DFT results

Compound & Space group & Theory & Result \\
\hline
trigonal K3Li2ScF9 & P-3m1 & DFT (r2SCAN) & first-neighbor distance r(Li–F) 1.95 angstrom; first-neighbor distance r(Sc–F) 2.00 angstrom; first-neighbor distance r(K–F) 2.79 angstrom \\
tetragonal Nb4NiBi2 & I4/mcm & DFT (r2SCAN) & average Bader charge of Nb 0.66 e; average Bader charge of Ni -1.00 e; average Bader charge of Bi -0.83 e \\
monoclinic Ca2AuP2 & C2/m & DFT (r2SCAN) & d_NN(P–P) 2.22 angstrom; first-neighbor distance r(Au–P) 2.41 angstrom; first-neighbor distance r(Ca–P) 2.85 angstrom \\
Ca2PdPt3Al4 & P-4m2 & DFT (r2SCAN) & C11 137 GPa; C12 80.0 GPa; C13 106 GPa; C33 143 GPa; C44 34.2 GPa; C66 10.0 GPa \\
monoclinic Ba2CeAg2S5 & C2/m & r2SCAN+rVV10 & hole effective mass along b 0.56 m0; effective mass of holes at 7° to the a-axis 1.5 m0; hole mass 7° off the ab-plane normal 6.9 m0 \\
monoclinic HoHP4O12 & P2_1/c & DFT (r2SCAN) & C44 22.4 GPa; C55 32.1 GPa; C66 40.3 GPa; C15 13.1 GPa; C25 2.7 GPa; C35 9.3 GPa \\
hexagonal MgAuZn & P6_3/mmc & DFT (r2SCAN) & density of states at the Fermi level with spin-orbit coupling 0.27 per eV per atom \\
monoclinic YSbAs2 & Pm & r2SCAN+rVV10 & L* (CIELAB colour) 80; CIELAB a* (+ red, − green) -1; b* value 5; C*_ab 5 \\
tetragonal Ti2IrPtCu2Al2 & P-4m2 & DFT (r2SCAN) & ΔH_f -0.75 eV per atom \\
LaIr6Ge6 & P6/mmm & DFT (r2SCAN) & average imaginary part of the interband relative permittivity (800–2500 nm) 22 \\
triclinic C8H5FeNO2S & P-1 & r2SCAN+rVV10 & principal component of the electric field gradient at the sulfur site 21.1 ×10²¹ V/m²; S-site field-gradient asymmetry parameter 0.88; abs(C_Q) for S 35.4 MHz; maximum sulfur nuclear quadrupole resonance (NQR) frequency 19.8 MHz \\
tetragonal Ce2OsRhAs2O2 & P-4m2 & DFT (r2SCAN) & net spin moment 0.00 μ_B/atom \\